HfTi$_3$Mo$_4$N$_4$ (space group I4mm) by MVS → electronic DOS in a window of about ±0.4 eV centered on the Fermi energy 0.500 states/eV per atom
YbCu$_4$Cd (space group F$\bar{4}$3m) by PBEsol (remark: doubtful) → electronic DOS in a window of about ±0.4 eV centered on the Fermi energy 0.481 states/eV per atom